Calculated properties

When an In atom (neighbours O at 2.08, 2.11, 2.21, 2.22, 2.26 and 2.58 Å; nearest metal Ga at 3.06 Å; 4.84 Å from the defect) at an O vacancy (charge +1; the missing O was bonded to 1 In, 1 Ga and 1 Zn; nearest metals In at 1.8 Å, Ga at 2.2 Å, Zn at 2.2 Å, Zn at 2.8 Å and Ga at 3.0 Å) in a-InGaZnO4 obtained at a quenching rate of 3 K ps⁻¹ is calculated with HSE06 on r²SCAN geometries (remark: a learned potential made the glass; it may ionize in a larger cell; this form is never the stable one in HSE06), the s contribution to the local spin moment in the PAW sphere is 0.003 electrons, the n_p↑ − n_p↓ within the atomic PAW sphere is 0.000 electrons and the atomic d spin population ρ_d within the PAW radius is 0.000 electrons.